First-principles data

formula; case; method; effective coordination of Hf atoms; average bond distance of Hf to its bonded neighbors [Å]; effective coordination of O atoms; average bond distance of O to its bonded neighbors [Å]
antipolar orthorhombic (Pbca) HfO2; clamped to the polar phase's (111) plane at -1% biaxial strain, in its own lowest orientation; r²SCAN+rVV10; 6.9; 2.128; 3.5; 2.126